SOGGA gives Ga$_{2}$Al$_{3}$P$_{2}$Sb$_{3}$ (space group R3m) a min. optical phonon freq. at Γ (imag. as negative) of 34.68 cm⁻¹.

Stillinger-Weber (force field) gives Cd$_{2}$Hg$_{2}$SeS$_{2}$Te (space group Pm) (+2% uniaxial strain along [010]) a min. optical phonon freq. at Γ (imag. as negative) of 51.95 cm⁻¹.